Computed values

Calculations on the transition state for the gas-phase silylation reaction MoF5 + SiH4 → Mo(SiH3)F4 + HF (doublet path) with ωB97X-D3(BJ) yield a bond-forming H···F distance of 1.21 Å and a Mayer bond order (MBO) of the H–F bond being formed of 0.38. Calculations on the gas-phase association complex of HF and cyclo-(NHSiH2NHSiH2) preceding formation of NH2SiH2NHSiH2F (singlet; second reactant: a molecular model of a silazane ring of two Si; surface modeled: silicon nitride) with ωB97X-D3(BJ) yield a distance between the H and F atoms whose bond is broken in the reaction of 0.96 Å, a H-F Mayer bond order (bond broken by the reaction) of 0.89, a distance between the Si and N atoms whose bond is broken in the reaction of 1.76 Å, a Si-N Mayer bond order (bond broken by the reaction) of 0.99, a H–N distance (bond formed in the reaction) of 1.71 Å and a Mayer bond order of the H–N bond formed in the reaction of 0.12. Calculations on the gas-phase reaction HF + Si(CH3)(OSiH3)3 → CH4 + SiF(OSiH3)3 (second reactant: a molecular model of a methyl; surface modeled: a low-k organosilicate) with ωB97X-D3(BJ) yield a R_H–F (reacting bond in reactant 1) of 0.93 Å, a Mayer's bond order for the reacting hydrogen-fluorine bond in the first-listed reactant of 0.97, a bond distance d(Si–C) (reactant 2, reacting bond) of 1.84 Å, a Mayer bond index for the Si-C bond that reacts in the second reactant of 1.22 and a net atomic charge of the reacting Si in reactant 2 by Hirshfeld partitioning of 0.57 e. With ωB97X-D3(BJ), we obtain for the gas-phase reaction HF + cyclo[OSiH2OSiH2OSiH2] → HOSiH2OSiH2OSiH2F (second reactant: a molecular model of a siloxane ring of three Si; surface modeled: silica) a R_H–F (reacting bond in reactant 1) of 0.93 Å, a Mayer's bond order for the reacting hydrogen-fluorine bond in the first-listed reactant of 0.97, a bond distance d(Si–O) (reactant 2, reacting bond) of 1.64 Å, a Mayer bond index for the Si-O bond that reacts in the second reactant of 1.11 and a net atomic charge of the reacting Si in reactant 2 by Hirshfeld partitioning of 0.51 e.